When orthorhombic TaRhAu<sub>2</sub> [No. 51] is calculated with r²SCAN, the reflectance at a wavelength of 450 nm is 55 %, the reflectance at a wavelength of 550 nm is 52 %, the reflectance at a wavelength of 633 nm is 52 % and the reflectance at a wavelength of 650 nm is 52 %.
We ran r²SCAN on trigonal La<sub>4</sub>Ag<sub>3</sub>Au<sub>2</sub> [No. 164] and found that its reflectance at a wavelength of 450 nm is 50 %, its reflectance at a wavelength of 550 nm is 57 %, its reflectance at a wavelength of 633 nm is 66 % and its reflectance at a wavelength of 650 nm is 65 %.
We ran r²SCAN on orthorhombic ZrIrSi<sub>2</sub> [No. 63] and found that its reflectance at a wavelength of 450 nm is 50 %, its reflectance at a wavelength of 550 nm is 48 %, its reflectance at a wavelength of 633 nm is 50 % and its reflectance at a wavelength of 650 nm is 52 %.
We ran r²SCAN on VFe6Al [P4/mmm] and found that its reflectance at a wavelength of 450 nm is 60 %, its reflectance at a wavelength of 550 nm is 55 %, its reflectance at a wavelength of 633 nm is 53 % and its reflectance at a wavelength of 650 nm is 53 %.